Simulation summary

Task: estimate the r2SCAN with HSE06 band edges result for interstitial H in SrCuInS3 (P21/m).
Answer: transition level above valence band (+1/0) 1.30 eV, transition level below conduction band (+1/0) 0.37 eV, transition level above valence band (0/-1) 1.38 eV and transition level below conduction band (0/-1) 0.28 eV

Q: What does HSE06 give for a vacancy of Ga next to a vacancy of O in InGaZnO4 (P2/m) (an ordered alloy) (remark: the host may rearrange around v_Ga–v_O(+2); a lower state of v_Ga–v_O(+2) may be missing)?
A: The net spin moment (charge +2) is 1 μB.

Q: What does r²SCAN give for the (111) surface of EuPt4In (F-43m) (ending in half a plane of In over 3 Pt)?
A: The work function is 4.67 eV.

Q: What does r2SCAN+rVV10 give for Zr2AsSe6 (C2/m, No. 12)?
A: The layer thickness between outermost nuclei is 3.26 Å, the layer spacing in the crystal is 6.22 Å and the shortest contact between layers is 3.62 Å.

Q: What does r²SCAN give for the (001) surface of V2C (Pbcn) (ending in V over C)?
A: The tensile surface stress averaged over directions is 3.2 N/m.

Task: estimate the r2SCAN with HSE06 band edges result for an Al(Si) center in La4Si2O7S3 (I41/amd, No. 141) (at the allowed chemical potentials that minimize its formation energy) (remark: further charges may be stable).
Answer: formation energy with Fermi level at valence band top (charge -1) 1.29 eV

Q: What does HSE06 give for Zn on Te's site in MgZnTe2 (P-4m2)?
A: The transition level above valence band (+2/+1) is 1.11 eV, the transition level below conduction band (+2/+1) is 1.43 eV, the transition level above valence band (+1/0) is 1.36 eV, the transition level below conduction band (+1/0) is 1.18 eV, the transition level above valence band (0/-1) is 1.91 eV and the transition level below conduction band (0/-1) is 0.63 eV.

Task: estimate the r2SCAN with HSE06 band edges result for a V(Y) center in Ga2Y4O9 (P21/c, No. 14) (at (0.41, 0.63, 0.06), Wyckoff 4e, for the growth condition that minimizes the defect's E_f) (remark: further charges may be stable).
Answer: formation energy with Fermi level at valence band top (charge -3) 10.49 eV

Q: What does HSE06 give for the (010) surface of AsTeS2 (P1, No. 1) (outermost layer S, subsurface AsTe, from the bulk band edges)?
A: The electron affinity is 4.02 eV.

Task: estimate the r2SCAN+rVV10 with HSE06 band edges result for a V(Se) center in InBi3Se6 (R3m, No. 160) (under growth conditions most conducive to the defect, on the 3a site at (0, 0, 0.41)) (remark: further charges may be stable).
Answer: formation energy with Fermi level at valence band top (charge +2) -0.05 eV, formation energy with Fermi level at valence band top (charge +1) 0.67 eV and formation energy with Fermi level at valence band top (charge 0) 1.19 eV

Q: What does r²SCAN give for the (110) surface of GaSr2SbO6 (Fm-3m, No. 225) (outermost layer a half layer of O, subsurface Sr2GaSbO2)?
A: The filled surface states above valence top is 0.61 eV and the tensile surface stress averaged over directions is 0.7 N/m.

Task: estimate the r2SCAN+rVV10 with HSE06 band edges result for a Si(P) center in In3AsP2 (Cc, No. 9) (Wyck. 4a, frac. coords. 0.38 0.25 0.63).
Answer: transition level above valence band (0/-1) 0.03 eV and transition level below conduction band (0/-1) 1.04 eV

Q: What does r2SCAN+rVV10 give for a self-trapped electron in Te2SO7 (Pmn21)?
A: The trapping energy is 1.20 eV, the level below conduction band is 3.36 eV, the distortion energy is 2.16 eV and the hopping barrier is 0.44 eV.

Task: estimate the r²SCAN result for the (10-12) surface of Cr2ScRbO8 (P-3m1, No. 164) (outermost layer O, subsurface O and CrO2).
Answer: filled surface states above valence top 0.43 eV and tensile surface stress averaged over directions 0.3 N/m

Task: estimate the r²SCAN result for WMn2Ba3O9 (P-3m1, No. 164).
Answer: calculated band gap 0.00 eV

Q: What does HSE06 give for a Co(Cd) center in Cd2Na14O9 (P-3, No. 147)?
A: The transition level above valence band (+2/+1) is 0.13 eV, the transition level below conduction band (+2/+1) is 2.75 eV, the transition level above valence band (+1/0) is 1.71 eV and the transition level below conduction band (+1/0) is 1.18 eV.